We ran HSE06 ΔSCF on r²SCAN+rVV10 geometries on a C atom (in C10H18HfNO; bonded to H, O and 2 C) of the adsorbed product of the step O-Hf(C5H5)(NMe2)2* + iPrOH → O-Hf(C5H5)(NMe2)(OiPr)* + HNMe2 (earlier: HfCp(NMe2)3 binds at O-H and loses NMe2 as HNMe2) on OH-terminated α-cristobalite SiO$_2$(101) bearing 4.9 single Si–OH groups per square nanometer (coverage 0.61 per nm²) (remark: its lab check passed, but had no case like this; the product may have lower forms) and found that its E$_B$(C 1s) (adsorbate-free surface E$_{vac}$ = 0, calibrated to one experimental line) is 291.94 eV.

When a C atom (bonded to N and 2 C, and to Mo of the surface; C-N 1.40 Å, C-C 1.41 to 1.45 Å, C-surface Mo 2.19 Å) of intact adsorbed benzotriazole on adsorbate-free Mo (110) facet (coverage 0.89 per nm²) is calculated with PBEsol ΔSCF on r²SCAN+rVV10 geometries (remark: its lab check passed, but had no case like this), the BE(C 1s) relative to the Fermi edge with single-line experimental calibration is 285.54 eV.

We ran PBEsol ΔSCF on r²SCAN+rVV10 geometries on a C atom (bonded to 3 H and B; C-B 1.61 Å; one of 2 alike) of intact adsorbed BMe3 on Ru(0001)-(2×2) with 0.25 ML of O in hcp sites (coverage 0.99 per nm²) (remark: its lab check passed, but had no case like this) and found that its BE(C 1s) relative to the Fermi edge with single-line experimental calibration is 282.49 eV.

We ran PBEsol ΔSCF on r²SCAN+rVV10 geometries on a C atom (bonded to 3 H and In; one of 2 alike) of intact adsorbed InMe3 on amorphous Al$_2$O$_3$ surface at a coverage of 7.2 F atoms per nm² (coverage 0.90 per nm²) (remark: its lab check passed, but had no case like this; one small patch, and a learned potential made the glass; the surface is metastable, as it has a lower form; at best metastable, as a reacted form is lower; a bond of the surface opens) and found that its E$_B$(C 1s) (adsorbate-free surface E$_{vac}$ = 0, calibrated to one experimental line) is 290.71 eV.